crystal	space group	method	compression modulus [GPa]
CuAu2Te4	C2/m	r2SCAN	73
C21H21OP	R3	r2SCAN+rVV10	12
Bi6O20SrV4	P-1	r2SCAN	50
HoCuIn	P-62m	r2SCAN	86